{"formula": "NiCoS4", "sg": "P2/m", "xc": "r2SCAN+rVV10", "mean Ni Bader volume [Å^3]": 9.2, "mean Co Bader volume [Å^3]": 8.9, "mean S Bader volume [Å^3]": 18.1}
{"formula": "scandium telluride Sc2Te3", "sg": "P-31c, no. 163", "xc": "r2SCAN+rVV10", "elastic shear modulus [GPa]": 28.2, "E-modulus [GPa]": 69.2, "Poisson's ratio (μ)": 0.23, "ρ [g/cm3]": 5.24, "bulk modulus [GPa]": 42.0, "universal anisotropy factor A_U": 0.05, "observed": "Sc2Te3 (phase not stated): density = 5.29 g/cm³"}
{"formula": "hafnium zirconium oxide Hf6Zr3O", "sg": "Cmc21, no. 36", "xc": "r2SCAN", "n(Hf 5d) per atom summed over filled states": 2.9, "mean energy of the filled hafnium 5d states measured from the Fermi level [eV]": -1.66, "n(Zr 4d) per atom summed over filled states": 3.0, "mean energy of the filled zirconium 4d states measured from the Fermi level [eV]": -1.67, "n(O 2p) per atom summed over filled states": 4.8, "mean energy of the filled oxygen 2p states measured from the Fermi level [eV]": -7.40}
{"formula": "cesium calcium plutonium oxide Cs2CaPu3O12", "sg": "P-1, no. 2", "xc": "r2SCAN+U", "principal EFG component V_zz at the Cs site [×10²¹ V/m²]": -0.45, "EFG asymmetry parameter η at the Cs site": 0.81, "absolute value of eQV_zz/h at the cesium nucleus [MHz]": 0.037, "highest-frequency Cs NQR line [MHz]": 0.007, "principal EFG component V_zz at the Ca site [×10²¹ V/m²]": -1.23, "EFG asymmetry parameter η at the Ca site": 0.84}
{"formula": "Ca-Pd-Cu compound Ca3Pd2Cu7", "sg": "R-3m, no. 166", "xc": "r2SCAN", "d_NN(Cu–Cu) [Å]": 2.56, "minimum Pd–Cu interatomic distance [Å]": 2.59, "minimum Ca–Cu interatomic distance [Å]": 2.95, "minimum Ca–Pd interatomic distance [Å]": 2.97}
{"formula": "Eu2BN2Cl", "sg": "R-3m, no. 166", "xc": "r2SCAN", "Re ε_r at 633 nm wavelength": 3.5, "imaginary part of the dielectric constant at a wavelength of 633 nm": 3.3}
{"formula": "ScZrInGa", "sg": "P4mm", "xc": "r2SCAN", "formation energy [eV per atom]": -0.55}
{"formula": "strontium aluminum silicide SrAl2Si2", "sg": "P-3m1, no. 164", "xc": "r2SCAN", "L* value": 72, "CIELAB a* (+ red, − green)": 1, "b*": -6, "colour coordinate C* (CIELAB)": 6}
{"formula": "cesium plutonium fluoride Cs2Pu2F7", "sg": "Cmmm, no. 65", "xc": "HSE06", "computed E_gap [eV]": 0.00}
{"formula": "AgPdBrF2", "sg": "Cmcm, no. 63", "xc": "HSE06", "computed E_gap [eV]": 0.00}
{"formula": "calcium antimonide CaSb2", "sg": "P21/m, no. 11", "xc": "r2SCAN+rVV10", "stiffness coefficient c46 [GPa]": -0.5}
{"formula": "rhombohedral NdAlO3", "xc": "HSE06", "remark": "4f levels left out", "computed E_gap [eV]": 5.74}
{"formula": "Y2FeAlO6", "sg": "P21/c", "xc": "r2SCAN+U", "minimum Al–O interatomic distance [Å]": 1.90, "minimum Fe–O interatomic distance [Å]": 2.01, "minimum Y–O interatomic distance [Å]": 2.24}
{"formula": "BaGe2O2N2", "sg": "Pbcn, no. 60", "xc": "r2SCAN + spin-orbit coupling", "band gap E_g including spin-orbit coupling (r2SCAN) [eV]": 3.90}
{"formula": "Au-Al-Bi compound Au8Al2Bi", "sg": "C2/m, no. 12", "xc": "r2SCAN", "volume-specific absorption cross-section σ_abs/V of a small sphere in H₂O (400–700 nm) [μm²/μm³]": 13, "volume-specific absorption cross-section σ_abs/V of a small sphere in H₂O (700–1350 nm) [μm²/μm³]": 2.7}
{"formula": "MgZr3N", "sg": "Pm-3m", "xc": "r2SCAN", "L* value": 76, "CIELAB a* (+ red, − green)": -5, "b*": -1, "colour coordinate C* (CIELAB)": 5}